{"compound": "NaScMnCl6", "space_group": "No. 149", "method": "r2SCAN+rVV10", "largest local spin magnetic moment μ_spin [μB]": 4.553}